First-principles data

With AM05, we obtain for a substitutional Re impurity at the Mo site (Re_Mo) (14-fold site) in Ta2Mo3 (I4/mmm, tetragonal) (1 in 15) (remark: doubtful: it includes the strain energy of another functional's geometry) a ΔE_sub of -0.33 eV.
With DFT-r2SCAN, we obtain for neutral interstitial Zr (Zr_i) in Zr3N2 (R-3c, rhombohedral) (30-atom cell) a maximum atomic displacement in the host lattice of 2.254 Å.
With DFT-r2SCAN, we obtain for an AgAl6(001) slab (I4/mmm, tetragonal) (13.7 Å film) a N(E) within ~0.2 eV of E_F of 0.390 states/eV per atom.
Calculations on PtCu6Zn (P4/mmm) with vdW-DF-C09 yield a N(E) within ~0.4 eV of E_F of 0.286 states/eV per atom.
With optB88-vdW, we obtain for a substitutional W impurity at the Ta site (W_Ta) (site 2 of 2) in TaSi2C3 (Cm, monoclinic) (1 in 6) a N(E) within ~0.4 eV of E_F of 0.256 states/eV per atom.
Calculations on TiAu2Cu (P4/mmm, tetragonal) with DFT (LDA) yield a calculated energy band gap of 0.00 eV.
With mBJ, we obtain for Cl substituting for Te (site 3 of 3) in MgTe (R3m) (1 in 12) (remark: doubtful: the moment doesn't fit the electron count, so bands are partly filled on this k-mesh) a M_tot per cell of 0.556 μB and a maximum local spin moment of 0.021 μB.
Calculations on CrPd3Au2 (P2/m, monoclinic) with optPBE-vdW yield a N(E) within ~0.4 eV of E_F of 0.871 states/eV per atom and a maximum local spin moment of 3.178 μB.
With optB86b-vdW, we obtain for CeNi2Ge2 (I4/mmm, tetragonal) a N(E) within ~0.2 eV of E_F of 1.429 states/eV per atom, a spin polarisation of the electronic states near the Fermi level of 16.23 % and a maximum local spin moment of 0.232 μB.
With r2SCAN+SOC, we obtain for the (001) surface of Ti3MoPt (Cmcm) (8.8 Å film) a vacuum work function of 4.45 eV.
With DFT-HSE06, we obtain for Y substituting for Au in AuIn2 (Fm-3m) (1 in 8) (remark: doubtful) a N(E) within ~0.4 eV of E_F of 0.307 states/eV per atom.
Calculations on neutral Se on the Ge site (Se_Ge) in Y4GeSnSe2 (I-4m2, tetragonal) (32-atom cell, from the pure elements) with BLYP (remark: doubtful: it includes the strain energy of another functional's geometry) yield an E_form of -2.10 eV.
With DFT-r2SCAN, we obtain for G-phase Ti6Ni7Al16 a length of lattice vector a of 11.73 Å.
With DFT-PBEsol, we obtain for the neutral Ga vacancy (V_Ga) in BaZn3Ga (I4mm, tetragonal) (25-atom cell) a N(E) within ~0.4 eV of E_F of 0.509 states/eV per atom.
With DFT-PBEsol, we obtain for a Ca2Pd2Bi(100) slab (C2/c, monoclinic) (14.6 Å film) a vacuum work function of 2.98 eV.
Calculations on the (100) surface of Pd4AgSn (C2/m) (12.6 Å film) with r2SCAN+D3(BJ) yield a surface energy γ of 1.94 J/m².
Calculations on a substitutional Y impurity at the Sc site (Y_Sc) in a sheet of ScSe2 (1 in 12) with DFT-HSE06 yield an electron affinity (EA) of 4.02 eV.
Calculations on Cd2Zn3STe4 (R3m, rhombohedral) with DFT-PBEsol yield a volume of 28.5 Å^3/atom.
With SOGGA, we obtain for Cu substituting for Si in Ba3Ga4Si2 (C2/m) (1 in 6) a N(E) within ~0.4 eV of E_F of 0.569 states/eV per atom.
Calculations on a TaCo5(100) slab (Cmmm, orthorhombic) (7.1 Å film) with DFT-PBEsol yield a N(E) within ~0.2 eV of E_F of 1.347 states/eV per atom, a spin polarisation of the electronic states near the Fermi level of -60.81 % and a maximum local spin moment of 1.632 μB.
Calculations on LaPdCuSn2 (P4/nmm, tetragonal) with BLYP yield a N(E) within ~0.2 eV of E_F of 0.465 states/eV per atom.
With BEEF-vdW, we obtain for an Ir4CoAl5(110) slab (P4/mmm, tetragonal) (6.3 Å film) a calculated energy band gap of 0.00 eV.
With mBJ, we obtain for Mg2BiSbN4 (Pmn21, orthorhombic) a harmonic mean of the directional hole effective masses of 0.629 m_0.
With GAM, we obtain for WMo3P6SbAs (Cm, monoclinic) a ΔE_f of -0.07 eV per atom.